| compound | case | functional | remark | core-level Ni 2p3/2 binding energy (from the Fermi level, calibrated to one measured line) [eV] |
|---|---|---|---|---|
| bare NiSi(010), in the setting Pnma, whose b is the shortest axis | surface Ni atom (bonded to 3 Si, and to Si of the adsorbate; 0.1 Å below the adsorbate-free surface's top heavy atom) beside intact adsorbed SiH2, coverage 0.89 per nm² | PBEsol ΔSCF on r²SCAN+rVV10 geometries | its lab check passed, but had no case like this; the thin slab distorts; the surface is metastable, as it has a lower form; its calibration, in a metal, may not carry over; at best metastable, as a reacted form is lower; a bond of the surface opens | 853.00 |